Calculated properties

BNGS (Ba3Ga3NbSi2O14) in P321; r²SCAN, harmonic; minimum optical phonon frequency at q = 0 (r2SCAN, imaginary given as negative) 82 1/cm; highest Γ-point phonon frequency without LO-TO splitting (r2SCAN) 998 1/cm; min. cell-doubling phonon freq. (r2SCAN, imaginary as negative) 56 1/cm; frequency of the most unstable phonon mode from r2SCAN (negative, or 0 if all modes are stable) 0 1/cm; highest r2SCAN phonon frequency 1032 1/cm; mean phonon wavenumber at the r²SCAN level 385 1/cm
LaRu3Ta2 in P4/mmm; r²SCAN, harmonic; minimum optical phonon frequency at q = 0 (r2SCAN, imaginary given as negative) 61 1/cm; highest Γ-point phonon frequency without LO-TO splitting (r2SCAN) 232 1/cm; min. cell-doubling phonon freq. (r2SCAN, imaginary as negative) -37 1/cm; frequency of the most unstable phonon mode from r2SCAN (negative, or 0 if all modes are stable) -37 1/cm; highest r2SCAN phonon frequency 232 1/cm
In7NaSb7 in P-3m1; r²SCAN+rVV10, harmonic; minimum optical phonon frequency at q = 0 (r2SCAN, imaginary given as negative) 10 1/cm; highest Γ-point phonon frequency without LO-TO splitting (r2SCAN) 186 1/cm; min. cell-doubling phonon freq. (r2SCAN, imaginary as negative) 5 1/cm; frequency of the most unstable phonon mode from r2SCAN (negative, or 0 if all modes are stable) 0 1/cm; highest r2SCAN phonon frequency 197 1/cm; mean phonon wavenumber at the r²SCAN level 116 1/cm
AlMgRe2 in P4mm; r²SCAN, harmonic; minimum optical phonon frequency at q = 0 (r2SCAN, imaginary given as negative) 191 1/cm; highest Γ-point phonon frequency without LO-TO splitting (r2SCAN) 369 1/cm; min. cell-doubling phonon freq. (r2SCAN, imaginary as negative) 65 1/cm; frequency of the most unstable phonon mode from r2SCAN (negative, or 0 if all modes are stable) 0 1/cm; highest r2SCAN phonon frequency 395 1/cm; mean phonon wavenumber at the r²SCAN level 228 1/cm
ThSb3N in P4/nmm; r²SCAN+rVV10, harmonic; minimum optical phonon frequency at q = 0 (r2SCAN, imaginary given as negative) -33 1/cm; highest Γ-point phonon frequency without LO-TO splitting (r2SCAN) 463 1/cm; min. cell-doubling phonon freq. (r2SCAN, imaginary as negative) -29 1/cm; frequency of the most unstable phonon mode from r2SCAN (negative, or 0 if all modes are stable) -33 1/cm; highest r2SCAN phonon frequency 589 1/cm
Li11O16Ti5 in P-1; r²SCAN, harmonic; minimum optical phonon frequency at q = 0 (r2SCAN, imaginary given as negative) -345 1/cm; highest Γ-point phonon frequency without LO-TO splitting (r2SCAN) 726 1/cm; min. cell-doubling phonon freq. (r2SCAN, imaginary as negative) -345 1/cm; frequency of the most unstable phonon mode from r2SCAN (negative, or 0 if all modes are stable) -345 1/cm; highest r2SCAN phonon frequency 788 1/cm
silver sulfide (Ag2S) in P212121; r²SCAN, harmonic; minimum optical phonon frequency at q = 0 (r2SCAN, imaginary given as negative) 25 1/cm; highest Γ-point phonon frequency without LO-TO splitting (r2SCAN) 272 1/cm; min. cell-doubling phonon freq. (r2SCAN, imaginary as negative) 18 1/cm; frequency of the most unstable phonon mode from r2SCAN (negative, or 0 if all modes are stable) 0 1/cm; highest r2SCAN phonon frequency 276 1/cm; mean phonon wavenumber at the r²SCAN level 123 1/cm
Mg13TeS12 in C2/m; r²SCAN, harmonic; minimum optical phonon frequency at q = 0 (r2SCAN, imaginary given as negative) 61 1/cm; highest Γ-point phonon frequency without LO-TO splitting (r2SCAN) 394 1/cm; min. cell-doubling phonon freq. (r2SCAN, imaginary as negative) 33 1/cm; frequency of the most unstable phonon mode from r2SCAN (negative, or 0 if all modes are stable) 0 1/cm; highest r2SCAN phonon frequency 409 1/cm; mean phonon wavenumber at the r²SCAN level 217 1/cm
Ca7GeSb16Zn16 in C2/m, element: Ge; r²SCAN, harmonic; minimum optical phonon frequency at q = 0 (r2SCAN, imaginary given as negative) -12 1/cm; highest Γ-point phonon frequency without LO-TO splitting (r2SCAN) 192 1/cm; min. cell-doubling phonon freq. (r2SCAN, imaginary as negative) -32 1/cm; frequency of the most unstable phonon mode from r2SCAN (negative, or 0 if all modes are stable) -32 1/cm; highest r2SCAN phonon frequency 204 1/cm
Cu2Se4SiSr in I222; r²SCAN, harmonic; minimum optical phonon frequency at q = 0 (r2SCAN, imaginary given as negative) -38 1/cm; highest Γ-point phonon frequency without LO-TO splitting (r2SCAN) 409 1/cm; min. cell-doubling phonon freq. (r2SCAN, imaginary as negative) -46 1/cm; frequency of the most unstable phonon mode from r2SCAN (negative, or 0 if all modes are stable) -46 1/cm; highest r2SCAN phonon frequency 427 1/cm
N2TeZr2 in Immm; r²SCAN, harmonic; minimum optical phonon frequency at q = 0 (r2SCAN, imaginary given as negative) 32 1/cm; highest Γ-point phonon frequency without LO-TO splitting (r2SCAN) 625 1/cm; min. cell-doubling phonon freq. (r2SCAN, imaginary as negative) -33 1/cm; frequency of the most unstable phonon mode from r2SCAN (negative, or 0 if all modes are stable) -33 1/cm; highest r2SCAN phonon frequency 750 1/cm
Sc3TiAs4 in R-3m; r²SCAN, harmonic; minimum optical phonon frequency at q = 0 (r2SCAN, imaginary given as negative) 95 1/cm; highest Γ-point phonon frequency without LO-TO splitting (r2SCAN) 285 1/cm; min. cell-doubling phonon freq. (r2SCAN, imaginary as negative) 51 1/cm; frequency of the most unstable phonon mode from r2SCAN (negative, or 0 if all modes are stable) 0 1/cm; highest r2SCAN phonon frequency 286 1/cm; mean phonon wavenumber at the r²SCAN level 189 1/cm
LaO4Pa in I41/amd; r²SCAN, harmonic; minimum optical phonon frequency at q = 0 (r2SCAN, imaginary given as negative) 74 1/cm; highest Γ-point phonon frequency without LO-TO splitting (r2SCAN) 624 1/cm; min. cell-doubling phonon freq. (r2SCAN, imaginary as negative) 61 1/cm; frequency of the most unstable phonon mode from r2SCAN (negative, or 0 if all modes are stable) 0 1/cm; highest r2SCAN phonon frequency 624 1/cm; mean phonon wavenumber at the r²SCAN level 303 1/cm
Cr3Gd2O12 in C2/c; harmonic phonons (r²SCAN, with PBEsol+U's Born charges); minimum optical phonon frequency at q = 0 (r2SCAN, imaginary given as negative) 57 1/cm; highest Γ-point phonon frequency without LO-TO splitting (r2SCAN) 993 1/cm; min. cell-doubling phonon freq. (r2SCAN, imaginary as negative) 38 1/cm; frequency of the most unstable phonon mode from r2SCAN (negative, or 0 if all modes are stable) 0 1/cm; highest r2SCAN phonon frequency 1009 1/cm; mean phonon wavenumber at the r²SCAN level 404 1/cm
calcite-type InBO3 in R-3c, element: O; r²SCAN, harmonic; minimum optical phonon frequency at q = 0 (r2SCAN, imaginary given as negative) 155 1/cm; highest Γ-point phonon frequency without LO-TO splitting (r2SCAN) 1239 1/cm; min. cell-doubling phonon freq. (r2SCAN, imaginary as negative) 91 1/cm; frequency of the most unstable phonon mode from r2SCAN (negative, or 0 if all modes are stable) 0 1/cm; highest r2SCAN phonon frequency 1389 1/cm; mean phonon wavenumber at the r²SCAN level 524 1/cm
O7Ru2Tl2 in Fd-3m; r²SCAN, harmonic; minimum optical phonon frequency at q = 0 (r2SCAN, imaginary given as negative) 42 1/cm; highest Γ-point phonon frequency without LO-TO splitting (r2SCAN) 704 1/cm; min. cell-doubling phonon freq. (r2SCAN, imaginary as negative) 34 1/cm; frequency of the most unstable phonon mode from r2SCAN (negative, or 0 if all modes are stable) 0 1/cm; highest r2SCAN phonon frequency 704 1/cm; mean phonon wavenumber at the r²SCAN level 305 1/cm